Computed values

* SrPdO₃ (space group C2/m, monoclinic), biaxially strained by +2% in the (010) plane: r²SCAN strain-induced change in total energy 7.469 meV per atom, average in-plane normal stress (+ tensile, − compressive) 4.286 GPa
* MgGaAlSeS₂Te (space group P1, triclinic), biaxially strained by +1.6% in the (001) plane: r2SCAN+SOC strain-induced change in total energy 1.780 meV per atom, average in-plane normal stress (+ tensile, − compressive) 0.684 GPa
* CsRbCaH4 (space group I4mm), +1.5% shear strain between [100] and [001]: GGA-PBEsol strain-induced change in total energy 0.132 meV per atom, shear stress σ_s 0.132 GPa
* InAl4SbAs4 (space group R3m), +1% biaxial strain in the (11-20) plane, other dimensions held: GGA-PBEsol strain-induced change in total energy 2.364 meV per atom, average in-plane normal stress (+ tensile, − compressive) 1.480 GPa
* monoclinic fergusonite LuNbO₄, uniaxial strain ∥ [100]: +0.8%: GGA-PBEsol strain-induced change in total energy 0.313 meV per atom, tension-positive uniaxial stress 1.056 GPa
* rhombohedral WS₂, applied [112̄0]–[0001] shear of +4.5%: rVV10 strain-induced change in total energy 1.687 meV per atom, shear stress σ_s 0.638 GPa
* InAl₃PAs₃ (space group Pmm2, orthorhombic), uniaxial strain ∥ [010]: -1%: r2SCAN+D3(BJ)-ATM strain-induced change in total energy 0.825 meV per atom, tension-positive uniaxial stress -1.140 GPa
* Mg₂Zn₂S₃Se (space group Pm, monoclinic), uniaxial strain ∥ [010]: -0.8%: PBEsol+D3(BJ) strain-induced change in total energy 0.282 meV per atom, tension-positive uniaxial stress -0.524 GPa
* Ga₄AsPSb₂ (space group I4̄, tetragonal), uniaxial strain ∥ [100]: +1.5%: GGA-PBEsol strain-induced change in total energy 1.251 meV per atom, tension-positive uniaxial stress 1.098 GPa
* Cs2PoBrCl5 (space group I4mm), +2% biaxial strain in the (100) plane: DFT-LDA strain-induced change in total energy 2.510 meV per atom, average in-plane normal stress (+ tensile, − compressive) 0.648 GPa
* TiCu2Al (space group Fm-3m), -1% biaxial strain in the (110) plane: PET-OMAD-S (machine-learned potential) strain-induced change in total energy 2.203 meV per atom, average in-plane normal stress (+ tensile, − compressive) -2.724 GPa
* InGaAl₂N₄ (space group R3̄m, rhombohedral), biaxially strained by -1% in the (0001) plane: GGA-PBEsol strain-induced change in total energy 3.583 meV per atom, average in-plane normal stress (+ tensile, − compressive) -5.940 GPa
* SnS2 (space group Fd-3m), +3.6% shear strain between [001] and [110]: GGA-PBEsol strain-induced change in total energy 3.251 meV per atom, shear stress σ_s 1.250 GPa
* LiCaRuGa₃ (space group R3m, rhombohedral), biaxially strained by +1.5% in the (0001) plane: PET-OMAD-S (machine-learned potential) strain-induced change in total energy 2.972 meV per atom, average in-plane normal stress (+ tensile, − compressive) 1.834 GPa
* AlB₃N₄ (space group P4̄m2, tetragonal), uniaxial strain ∥ [110]: +3%: WC strain-induced change in total energy 9.051 meV per atom, tension-positive uniaxial stress 14.34 GPa
* AgCu₂I₄ (space group P4̄2m, tetragonal), biaxially strained by +2.4% in the (001) plane: PET-MAD-S 1.6 (machine-learned potential) strain-induced change in total energy 3.087 meV per atom, average in-plane normal stress (+ tensile, − compressive) 0.626 GPa
* Ag2CdSiSe4 (space group I-42m), -0.5% uniaxial strain along [001]: SevenNet-l3i5+D3(BJ) (machine-learned potential) strain-induced change in total energy 0.048 meV per atom, tension-positive uniaxial stress -0.115 GPa
* SiC (space group P6̄m2, hexagonal), uniaxial strain ∥ [0001]: -1%: GFN1-xTB (tight binding) strain-induced change in total energy 0.099 meV per atom, tension-positive uniaxial stress -0.198 GPa
* B₃N₂As (space group I4̄m2, tetragonal), uniaxial strain ∥ [110]: +2.25%: SCAN strain-induced change in total energy 5.847 meV per atom, tension-positive uniaxial stress 10.55 GPa
* Cs₂SnCl₂I₂ (space group I4/mmm, tetragonal), biaxially strained by +0.8% in the (100) plane: GGA-PBEsol strain-induced change in total energy 0.482 meV per atom, average in-plane normal stress (+ tensile, − compressive) 0.268 GPa
* Y₃Co₂Ga (space group P4/mmm, tetragonal), ε_biax = -2.25% in the (001) plane, all other strains zero: GGA-PBEsol (remark: doubtful) strain-induced change in total energy 12.25 meV per atom
* Cd₃HgTe₄ (space group R3m, rhombohedral), uniaxial strain ∥ [11̄00]: +0.75%: PBEsol+D3(BJ) strain-induced change in total energy 0.203 meV per atom, tension-positive uniaxial stress 0.263 GPa
* Mg₂Cd₂STe₃ (space group Cm, monoclinic), biaxially strained by -2.4% in the (001) plane: GGA-PBEsol strain-induced change in total energy 5.779 meV per atom, average in-plane normal stress (+ tensile, − compressive) -1.252 GPa
* HfPt2Ga (space group P63/mmc), +0.75% biaxial strain in the (11-20) plane: PET-OMAD-S (machine-learned potential) strain-induced change in total energy 1.477 meV per atom, average in-plane normal stress (+ tensile, − compressive) 1.887 GPa